Simulation summary

Calculations on Be on Pb's site in galena (PbS) (Fm-3m) with r2SCAN+rVV10 yield a shortest Be–S bond length, q = 0 of 2.04 Å and a Be off-site displacement, q = 0 of 1.24 Å.